atomic Cl adsorbed on Al-terminated θ-CuAl2(001) precovered with 6.2 C2H5 per nm², 1.46 nm² of surface per periodic cell | rev-vdW-DF2 (remark: the surface itself rearranges; the layer has a lower arrangement that the search missed) | shortest Cl-Al distance (adsorbate Cl, surface Al): 2.23 Å